| formula | symmetry | case | theory | remark | magnetic moment [μB per atom] |
|---|---|---|---|---|---|
| NiPt | - | slab model of the (100) surface, ~9 Å slab cut parallel to {111} of the cubic parent structure, with Cu occupying the outermost Pt sites | BLYP | - | 0.40 |
| VPt2Se6 | C2/m | ultrathin sheet, 1 monolayer | PBE+D3(BJ) | - | 0.12 |
| Cu | - | slab model of the (111) surface, about 10 Å thick, with nickel in place of the outermost copper | GGA-PBE | - | 0.14 |
| Fe | - | slab model of the (111) surface, approximately 12 Å thick | GGA-PBE | - | 2.21 |
| rutile-type CrO2 | - | (001) face, 5.8 Å slab | GGA-PBEsol | - | 0.67 |
| CuRu3 | Pm-3m | (111) surface, 6.5 Å film | GGA-PBE | - | 0.29 |
| Fe2PtPd | Pmmm | (110) face, 6.5 Å slab | GGA-PBEsol | - | 1.72 |
| SbVTe4 | - | ultrathin sheet | GGA-PBE | - | 0.18 |
| Mn3Al | Fm-3m | (110) face, 4.0 Å slab | GGA-PBE | not the ground state; doubtful: the cells may be in different spin or electronic states, so their differences needn't come from the stated change | 0.74 |
| MgZn2O3 | - | slab model of the (010) surface, ~15 Å slab cut parallel to {110} of the cubic parent structure, with Co occupying the outermost Zn sites | r²SCAN | - | 0.33 |
| Cr2AlAs | P21 | - | GGA-PBE | doubtful | 0.26 |
| Co3Pd2 | C2/m | - | GGA-PBEsol | - | 1.19 |